Computed values

Compound & Space group & Case & Theory & Remark & Result \\
\hline
tetragonal Ir$_2$Rh & P4/mmm & - & DFT (r2SCAN) & - & density of states within about 0.2 eV of the Fermi level 1.014 states/eV per atom \\
As3Se2 & C2/m & - & MS-B86bl & - & density of states within about 0.4 eV of the Fermi level 0.382 states/eV per atom \\
Li2PtH6 & Fm-3m & (111) surface, 7.6 Å film & HISS & - & ionization potential 7.29 eV \\
orthorhombic Al$_3$Co$_2$Ni$_3$ & Amm2 & - & DFT-LDA & doubtful: it includes the strain energy of another functional's geometry & formation energy -0.49 eV per atom \\
rhombohedral potassium azide (11$\bar{2}$0) & R$\bar{3}$m & 8.3 Å film & optB88-vdW & - & ionization potential 4.91 eV \\
hexagonal AlHfNiPd (10$\bar{1}$0) & P6$_3$mc & 10.8 Å film & DFT (r2SCAN) & - & work function 3.85 eV \\
Ti2FePt & P4/mmm & Sc substituting for Ti, 1 in 16 & DFT (PBEsol) & - & substitution energy 0.13 eV \\
FeRh4ZnIn2 & P4/mmm & - & hybrid DFT (HSE06) & - & density of states within about 0.4 eV of the Fermi level 0.166 states/eV per atom; spin polarisation near the Fermi level -22.81 %; largest spin moment on one atom 3.729 μB \\
monoclinic Co$_2$Ni$_3$V & Cm & - & SevenNet-0 (machine-learned potential) & - & volume 10.9 Å³ per atom \\
cubic AuCuSi & F$\bar{4}$3m & V$_\text{Au}$ (q = 0), 24-atom cell & DFT (r2SCAN) & doubtful: the cell's symmetry or starting geometry may have kept it from a lower structure & density of states within about 0.4 eV of the Fermi level 0.368 states/eV per atom \\
triclinic As$_2$Bi$_3$SbY$_6$ & P$\bar{1}$ & Ca$_\text{Y}$ (next to 3 As and 3 Bi), 1 in 18 & optB88-vdW & doubtful: it includes the strain energy of another functional's geometry & substitution energy 0.43 eV \\
ScPt2In & P4/mmm & - & DFT (PBEsol) & - & elastic constant C13 119.0 GPa; elastic constant C33 254.8 GPa; elastic constant C44 60.54 GPa; Poisson's ratio (Hill average) 0.359 \\
In$_2$MgSr$_3$ & - & (110)-oriented film, about 9 Å thick, with Sn for the outermost In & DFT (PBEsol) & - & work function 3.17 eV \\
monoclinic ordered Mg$_{0.25}$Zn$_{0.75}$O & P2$_1$/m & - & r2SCAN+D3(BJ) & - & formation energy -1.93 eV per atom \\
monoclinic Al$_4$Ga$_2$N$_3$P$_3$ & Cm & Fe$_\text{Ga}$ (4-fold site), 1 in 4 & vdW-DF2 & - & net spin moment of the cell 2.999 μB; largest spin moment on one atom 2.646 μB \\
triclinic BaGa$_2$Mg$_3$ & P$\bar{1}$ & V$_\text{Mg}$ (q = 0) (next to 4 Ga and 5 Mg), 36-atom cell, from the pure elements & PET-MAD-S 1.6 (machine-learned potential) & - & formation energy 1.24 eV \\
GdCuO3 & Pnma & (100) surface, 6.2 Å film & DFT (PBEsol) & - & mean distance to the nearest neighbour 1.912 Å; distance between the film's outermost nuclei 4.853 Å; shortest distance between two atoms 1.812 Å \\
UNi4Zn & F-43m & - & r2SCAN+SOC & - & density of states within about 0.4 eV of the Fermi level 1.203 states/eV per atom \\
Ga4NPAs2 & I-42m & (100) surface, 10.6 Å film & DFT (r2SCAN) & - & mean distance to the nearest neighbour 2.137 Å; distance between the film's outermost nuclei 8.682 Å; shortest distance between two atoms 1.897 Å \\
K2CoS2 & Ibam & Sr substituting for K, 1 in 12 & PET-OMat-S+D3(BJ) (machine-learned potential) & not the ground state & substitution energy -1.38 eV \\
trigonal Ni$_5$Pd (11$\bar{2}$0) & P$\bar{3}$m1 & 7.6 Å film & DFT (PBEsol) & - & work function 4.67 eV \\
rhombohedral In$_2$MgO$_6$V & R3 & v$_\text{O}$ (q = 0) (4-fold site), 40-atom cell & DFT (r2SCAN) & doubtful: the cells may differ in a second way, such as a distortion that only some of them made, so their differences needn't come from the stated change & density of states within about 0.4 eV of the Fermi level 0.072 states/eV per atom \\
Na2PbCdCl6 & R3 & - & hybrid DFT (HSE06) & - & calculated widest gap near the Fermi level 4.568 eV; calculated gap between filled and empty levels 4.568 eV \\
monoclinic Cu$_2$HgSeSiTe$_3$ & Cm & - & PET-OMat-S (machine-learned potential) & - & volume 27.3 Å³ per atom \\